First-principles data

When MgZn2Al2 (100) in I4/mmm (7.7 Å thick film) is calculated with r²SCAN (remark: doubtful), the E_vac − E_F is 4.1 eV. We ran HSE06 on Pd5Ge (110) in C2/m (4.4 Å thick film) and found that its calculated bandgap energy is 0.0 eV.